{"formula": "Sc3GaAl2N6", "sg": "No. 164", "xc": "r2SCAN meta-GGA", "elastic-constant Debye temperature TD [K]": 848.0}
{"formula": "Mg4ZnO5", "sg": "No. 166", "xc": "HSE06 hybrid DFT", "calculated Eg^dir [eV]": 5.313}
{"formula": "Ga3AlN3P", "sg": "No. 160", "xc": "M05", "calculated Eg^dir [eV]": 1.738}
{"formula": "Li2BaSrAs2", "sg": "P-3m1", "xc": "HSE06 hybrid DFT", "calculated Eg^dir [eV]": 1.689}